Calculated properties

crystal	symmetry	system	functional	remark	average electron effective mass [mₑ]	lab value
La2YAg3O6	C2/m	-	BLYP	-	0.68	-
MgRh2S4	Fd-3m, No. 227	-	vdW-DF2	-	0.39	-
ZnSe	P4_2/mnm, No. 136	-	GLLB-SC	-	0.13	ZnSe (phase not stated): electron mass = 0.16 m_e (4.2 K, photoluminescence)
In2SSeTe	Pm, No. 6	-	HSE06+D3(BJ)	-	0.15	-
KMg4PAs2	P4/mmm	at 2 GPa	PBEsol	doubtful	0.30	-
AsOI	P-1	-	AK13	-	0.58	-
CaHfNb2O8	I-4m2, No. 119	-	SCAN+rVV10	-	0.82	-
C6H9N3S2	P2_1, No. 4	-	HSE06+D3(BJ)	-	1.69	-
InAl5Sb6	Pm, No. 6	(001) in-plane biaxial strain of -1%	LDA	doubtful: the result may have an error that comes from the set-up or the analysis	0.15	-
CsYHgSe3	Cmcm, No. 63	under uniaxial strain of +0.75% in the [010] direction	PBEsol	-	0.21	-
InScBrI3	P1	-	MGGAC	-	2.57	-
In3Al2P3As2	R3m, No. 160	under 1 GPa	PBEsol	-	0.07	-